DFT results

CdTe, point defect Cd(Te), charge +2, atom: Cd with 4 Cd at 3.32 to 3.44 Å, part of the defect by r²SCAN ΔSCF (remark: such values missed their lab check, which had only other elements) => ΔEB(Cd 3d) relative to the perfect crystal 1.25 eV, initial-state Cd 3d binding-energy shift with respect to the pristine crystal 0.91 eV, ΔEB(Cd 3d) due to final-state effects (vs. the pristine host) 0.34 eV